First-principles data

At the r2SCAN, initial state alone level, LaMgPd (P-62m) (element: Pd) shows a mean initial-state estimate of the Pd 3d5/2 binding energy of 335.88 eV and a range of the initial-state estimates of Pd 3d5/2 over the sites of 0.18 eV.